Calculated properties

* W substituting for Al at the Σ3 (112)[1-10] symmetric tilt grain boundary in CsCl-type RuAl, one solute atom per 0.87 nm²: r2SCAN meta-GGA (remark: not checked against measurements; the host has moments that may be an artifact) E_seg,min (from a substitutional site in bulk RuAl, negative if bound) -0.26 eV